| formula | symmetry | case | method | result |
|---|---|---|---|---|
| YZr$_3$N$_4$ | Pm$\bar{3}$m | Si interstitial defect | r2SCAN | change in total magnetic moment of the cell on adding one Si atom 0.00 Bohr magnetons |
| CaBi$_2$Te$_4$ | R$\bar{3}$m | - | HSE06 | calculated E$_g$ (direct) 1.08 eV |
| BaGeO3 | P212121 | - | r2SCAN+rVV10 | shear modulus of elasticity 26 GPa; elastic modulus (E) 69 GPa |
| Bi$_5$CoFe$_4$O$_{15}$ | R3c | - | r2SCAN | density ρ 8.57 g/cc; cohesive energy E$_c$ 4.52 eV atom⁻¹ |